Computed values

With r²SCAN, we obtain for Sb2O5 in Cmcm a Bader partial charge averaged over Sb sites of 3.06 e and a Bader partial charge averaged over O sites of -1.22 e.
Calculations on Fe3Sn4 in C2/m, monoclinic with r²SCAN yield a density of states at the Fermi energy including spin-orbit interaction of 0.48 per eV per atom.
Calculations on Sr2CuO2Br2 in I4/mmm with r²SCAN yield an average copper spin moment with its induced spin polarisation included of 0.63 Bohr magnetons.
With r²SCAN, we obtain for CaScHfIr2 in I-4m2 a computed electronic band gap Eg with SOC included of 0.00 eV.
Calculations on RaYAgTe3 in Cmcm, orthorhombic with r2SCAN+rVV10 yield a mean energy of the filled tellurium 5p states measured from the valence band edge of -2.23 eV.
With r2SCAN shifted to the HSE06 gap, we obtain for Rb2Co2PtS4 in Fmmm a computed optical absorption onset relative to Eg of 0.17 eV, a direct absorption onset at α = 10 μm⁻¹ of 2.64 eV, an α at 589 nm (direct transitions only) of 0.00 per μm and a limiting efficiency of a 0.5-micrometre-thick solar cell based on the direct absorption spectrum of 15.7 %.
With r²SCAN, we obtain for YScIrZn in F-43m a density of states at the Fermi energy including spin-orbit interaction of 0.54 per eV per atom and an atomisation energy per atom including spin-orbit effects of 4.66 eV per atom.
With r2SCAN shifted to the HSE06 gap, we obtain for SrTmNpO6 in P-31c, trigonal (remark: 4f levels left out) a direct absorption onset at α = 1 μm⁻¹ of 3.30 eV, a computed optical absorption onset relative to Eg of 0.09 eV, a direct absorption onset at α = 10 μm⁻¹ of 4.22 eV, an α at 589 nm (direct transitions only) of 0.00 per μm and a limiting efficiency of a 0.5-micrometre-thick solar cell based on the direct absorption spectrum of 2.0 %.
Calculations on ZrAgSn in P63mc, hexagonal with r²SCAN yield a L* of 75, a redness (a*) of -1, a CIE 1976 b* coordinate of 0.00 and a chroma in the CIE L*a*b* colour space of 1.
With r²SCAN, we obtain for BaMg3Au2 in P6/mmm, hexagonal a heat of formation of -0.56 eV per atom.
Calculations on Sr2AgSn8 in P4/mmm, tetragonal with r²SCAN yield an imaginary part of the interband dielectric function at 0.5 eV of 127, an imaginary part of the interband dielectric function at 0.75 eV of 89, an imaginary part of the interband dielectric function at 1 eV of 82, an imaginary part of the interband dielectric function at 1.25 eV of 47, an imaginary part of the interband dielectric function at 1.5 eV of 28 and an imaginary part of the interband dielectric function at 2 eV of 16.
With r²SCAN, we obtain for Cu2HgSnTeS3 in Cm, monoclinic a spectral position of the reflectivity minimum of 430 nm and a R_min at the reflectivity dip of 27 %.
Calculations on lithium manganate in C2/m, monoclinic with r2SCAN+U yield an electron mass 16° off the ab-plane normal of 0.83 m0, an electron mass parallel to the b-axis of 0.98 m0 and an electron effective mass at 16° from the a axis of 1.2 m0.
Calculations on FeNi4Cu in Pmmm, orthorhombic with r²SCAN yield a DOS at the Fermi level of 1.16 per eV per atom.
Calculations on TaNiAu2 in P4mm, tetragonal with r²SCAN (remark: metallic, and in good metals electrons carry most of the heat) yield a B/G ratio of 5.41, a longitudinal speed of sound of 3.68 km s⁻¹, a S-wave velocity VS of 1.42 km s⁻¹, a Debye sound velocity vD of 1.61 km s⁻¹, a Debye temperature θD of 191 K and a minimum lattice thermal conductivity of 0.58 W m-1 K-1.
With r2SCAN+rVV10, we obtain for C12H8CdN10S2 in Aea2, orthorhombic a hole effective mass along [100] of 4.6 m0.
With r2SCAN+rVV10, we obtain for CrSeS in R3m a reflectance at 450 nm of 41 %, a reflectance at 550 nm of 33 %, a reflectance at 633 nm of 27 % and a reflectance at 650 nm of 27 %.
Calculations on LaPd4As2 in P42/mnm, tetragonal with r²SCAN yield a 400–700 nm absorption cross section per volume of a sphere in water in the small-particle limit of 19 μm²/μm³ and a 700–1350 nm absorption cross section per volume of a sphere in water in the small-particle limit of 5.6 μm²/μm³.
With r²SCAN, we obtain for HfZr2 in Cmcm an unscreened intraband plasma energy of 3.74 eV, a lowest unscreened intraband plasma energy over electric-field directions of 3.56 eV, a lowest plasmon excitation energy of 9.54 eV, a plasmonic figure of merit −ε′/ε″ at 633 nm of 0.02, a solar-weighted absorptance of an optically thick sample of 39 % and a fraction of daylight transmitted by a 10-nm-thick film of 16 %.
Calculations on chalconatronite (Na2Cu(CO3)2·3H2O) with r2SCAN+rVV10 yield an effective mass of electrons of 20.00 m0.
With r2SCAN+rVV10, we obtain for La4PS3 in I4/mmm, tetragonal a bare plasma frequency ωpl of 4.93 eV, a root mean square (RMS) electron velocity on the Fermi surface of 7.40 ×10⁵ m/s, a ρ·λ of 15.4 ×10⁻¹⁶ Ω m², a lowest free-carrier plasma energy of 4.61 eV, a largest principal plasma frequency of 5.08 eV and a figure of merit ρλ along the optimal transport axis of 14.5 ×10⁻¹⁶ Ω m².
Calculations on Hf2Ta2AlC3 in P63/mmc with r²SCAN yield a L* of 76, a redness (a*) of 5, a CIE 1976 b* coordinate of 2 and a chroma in the CIE L*a*b* colour space of 6.
With r²SCAN, we obtain for Cs2TlGa3F12 in R-3m, rhombohedral an average Bader volume of Cs of 37.0 Å^3, an average Bader volume of Tl of 27.3 Å^3, an average Bader volume of Ga of 6.5 Å^3 and an average Bader volume of F of 14.7 Å^3.
With r²SCAN, we obtain for Sc3NbO in Pm-3m, cubic an imaginary part of the interband dielectric function at 3 eV of 11 and an imaginary part of the interband dielectric function at 5 eV of 6.1.